{"compound": "Mn2GeS4", "space_group": "No. 121", "method": "DFT-LDA", "hole mass (harmonic mean over directions) [m_e]": 1.456, "largest spin moment on one atom [μB]": 4.084, "lab value": "Mn2GeS4 (orthorhombic, Pnma): ordered moment 4.7 μB (for Mn, 4.2 K)"}